DFT results

vdW-DF-cx gives MnP-type VS (110) (6.9 Å film) a density of states within about 0.2 eV of the Fermi level of 1.018 states/eV per atom.
BEEF-vdW predicts that trigonal Zr2YN3 (P-3m1) has a density of states within about 0.2 eV of the Fermi level of 0.276 states/eV per atom.
r²SCAN+rVV10 gives a 2D form of orthorhombic SnWS4 (Pmmn) (4 layers) a density of states within about 0.2 eV of the Fermi level of 0.250 states/eV per atom.
DFT-HSE06 gives a (110)-oriented film of NiV (about 9 Å thick ({100} on the underlying cubic axes), with Co for the outermost Ni) a density of states within about 0.2 eV of the Fermi level of 0.833 states/eV per atom.
MS0 predicts that tetragonal Si2C (100) (I-4m2) (8.1 Å film) has a density of states within about 0.2 eV of the Fermi level of 0.149 states/eV per atom.
r²SCAN+D3(BJ) predicts that a 2D form of tetragonal V2Se (P4/nmm) (1 layer) has a density of states within about 0.2 eV of the Fermi level of 0.794 states/eV per atom.
vdW-DF2 predicts that the (10-11) surface of Pu2O3 (P-3m1) (8.5 Å film) (remark: doubtful) has a density of states within about 0.2 eV of the Fermi level of 1.328 states/eV per atom and a spin polarisation near the Fermi level of 89.34 %.
OFR2 predicts that a (10-11)-oriented film of PtRh (about 9 Å thick ({533} on the underlying cubic axes), with Ag for the outermost Pt) has a density of states within about 0.2 eV of the Fermi level of 1.585 states/eV per atom.
DFT-r2SCAN gives tetragonal Zr2O (001) (P4_2/mnm) (4.9 Å film) a density of states within about 0.2 eV of the Fermi level of 0.664 states/eV per atom.
SG4 predicts that the (110) surface of VRuGa (I4mm) (10.6 Å film) has a density of states within about 0.2 eV of the Fermi level of 0.767 states/eV per atom.
HISS predicts that the (100) surface of TaCo3 (I4/mmm) (5.4 Å film) (remark: doubtful: the cells may be in different spin or electronic states, so their differences needn't come from the stated change) has a density of states within about 0.2 eV of the Fermi level of 0.196 states/eV per atom, a spin polarisation near the Fermi level of 10.23 % and a largest spin moment on one atom of 1.981 μB.
DFT-HSE06 gives tetragonal BiLaBa (100) (I4/mmm) (7.4 Å film) a density of states within about 0.2 eV of the Fermi level of 0.823 states/eV per atom.
DFT-HSE06 gives Ag3Cu2Al3 (P3m1) a density of states within about 0.2 eV of the Fermi level of 0.223 states/eV per atom.
DFT-PBEsol predicts that rhombohedral AgPdPtB (11-20) (R3m) (7.7 Å film) has a density of states within about 0.2 eV of the Fermi level of 0.347 states/eV per atom.
DFT-r2SCAN predicts that the (010) surface of CoRhAs2 (P21/m) (5.3 Å film) (remark: doubtful) has a density of states within about 0.2 eV of the Fermi level of 0.637 states/eV per atom.
DFT-PBEsol gives tetragonal CoCrTi2 (110) (P4/mmm) (8.4 Å film) a density of states within about 0.2 eV of the Fermi level of 1.089 states/eV per atom, a spin polarisation near the Fermi level of -24.81 % and a largest spin moment on one atom of 2.057 μB.